[r²SCAN+U] LaCrTeO6 (space group P-31c), (0001) surface, ending in half a plane of La over 3 O, from the bulk band edges: ionization potential = 3.86 eV
[r²SCAN+rVV10] monoclinic Ge2 S4 Si1(100) surface (space group P2₁/c), Ge-terminated, with S beneath, from the bulk band edges: ionization potential = 5.80 eV
[DFT (r2SCAN)] tetragonal Ag2 Cd1 Ge1 S4(103) surface (space group I4̄2m), S-terminated, with Ge beneath, from the bulk band edges: ionization potential = 5.86 eV
[DFT (r2SCAN)] β-tin(II) fluoride(101) surface, Sn-terminated, with F beneath, from the bulk band edges: ionization potential = 5.90 eV
[DFT (r2SCAN)] rhombohedral silver bismuth disulfide(011̄2) surface (space group R3̄m), terminated by a half layer of S, with AgBi beneath, from the bulk band edges: ionization potential = 5.32 eV
[r²SCAN+rVV10] tetragonal Cd3 Mg2 Se5(1110) surface (space group I4̄m2), Cd3 Mg2 Se5-terminated, with Cd3 Mg2 Se5 beneath, from the bulk band edges: ionization potential = 6.19 eV
[hybrid DFT (HSE06)] Ba2SrMoO6 (space group C2/m), (11-1) surface, ending in O over 2 Ba, from the bulk band edges: ionization potential = 4.95 eV
[hybrid DFT (HSE06)] orthorhombic Nb1 O5 V1(100) surface (space group Pnma), O-terminated, with V beneath, from the bulk band edges: ionization potential = 9.38 eV
[hybrid DFT (HSE06)] Ca2YW2O8(AsO4) (space group I41/a), (103) surface, ending in Ca2YO2 over O, from the bulk band edges: ionization potential = 7.13 eV
[hybrid DFT (HSE06)] monoclinic Ca1 Nb2 O11 P2(010) surface (space group C2/c), terminated by 2 O, with 2 O beneath, from the bulk band edges: ionization potential = 9.40 eV
[hybrid DFT (HSE06)] La3FeInS7 (space group P63), (10-10) surface, ending in half a plane of Fe over S, S, S, La, LaS, InS, La, S, S, S, S, La, InS, LaS, La, S, S, S, 2 Fe and S, from the bulk band edges: ionization potential = 5.92 eV
[r²SCAN+U] tetragonal Mg7 Ni1 O8(001) surface (space group P4/mmm), Mg₂O₂-terminated, with Mg₂O₂ and MgNiO₂ beneath, from the bulk band edges: ionization potential = 5.05 eV
[DFT (r2SCAN)] tetragonal As4 Ge1 Si1 Zn2(001) surface (space group I4̄), terminated by a half layer of As, with ZnSi beneath, from the bulk band edges: ionization potential = 5.32 eV
[r²SCAN+rVV10] monoclinic bismuth diselenide(001) surface (space group C2/m), Se-terminated, with Bi beneath, from the bulk band edges: ionization potential = 4.96 eV
[hybrid DFT (HSE06)] tetragonal Ag1 Cu1 In2 Te4(001) surface (space group I4̄), terminated by a half layer of Te, with CuIn beneath, from the bulk band edges: ionization potential = 4.81 eV
[DFT (r2SCAN)] hexagonal Nb3 S6 Y1(101̄0) surface (space group P6₃/mcm), NbS₂-terminated, with YNbS₂ beneath, from the bulk band edges: ionization potential = 4.26 eV
[DFT (r2SCAN)] triclinic As1 Ca1 O3(101̄) surface (space group P1̄), As-terminated, with O beneath, from the bulk band edges: ionization potential = 5.96 eV
[hybrid DFT (HSE06)] tetragonal Cd1 Ge2 Mg1 P4(001) surface (space group I4̄), terminated by a half layer of P, with MgGe beneath, from the bulk band edges: ionization potential = 5.86 eV
[r²SCAN+rVV10] orthorhombic Hg1 Se2 Zn1(110) surface (space group Pna2₁), ZnSe-terminated, with ZnSe beneath, from the bulk band edges: ionization potential = 5.71 eV
[DFT (r2SCAN)] tetragonal hafnium titanate(100) surface (space group I4₁md), O-terminated, with HfTiO₂ beneath, from the bulk band edges: ionization potential = 7.43 eV
[hybrid DFT (HSE06)] Aurivillius-phase SrBi2Ta2O9 (space group Cmc21), (110) surface, ending in O over BiO and TaO, from the bulk band edges: ionization potential = 7.44 eV
[r²SCAN+rVV10] triclinic C₁₆H₂₀CoN₁₄S₂(101) surface (space group P1̄), S-terminated, with H, a half layer of H₄N₂, 2 C, C₂HN and H beneath, from the bulk band edges: ionization potential = 5.16 eV
[hybrid DFT (HSE06)] α-CaAlF5 (space group C2/c), (110) surface, ending in F over F and Ca, from the bulk band edges: ionization potential = 10.47 eV
[DFT (r2SCAN)] orthorhombic Cu1 K1 S4 Tb2(001) surface (space group Cmcm), KCuS-terminated, with S beneath, from the bulk band edges (remark: 4f levels left out): ionization potential = 4.39 eV